At the r²SCAN level, a Nb_Ga center in CuAu-I GaAlAs2 (an ordered alloy) shows a net atomic charge of Nb from Bader analysis, defect charge state +2 of 1.48 e, a net atomic charge of Nb from Bader analysis, defect charge state +1 of 1.38 e and a net atomic charge of Nb from Bader analysis, defect charge state 0 of 1.23 e.